According to r2SCAN+D3(BJ), ordered As₂Se₀.₂₅S₁.₂₅Te₁.₅ [Pm, #6] has an average distance from the As site to its 6 nearest neighbors of 2.774 Å. According to HSE06, Li5AsO5 [C2/m] has an average distance from the As site to its 6 nearest neighbors of 1.852 Å.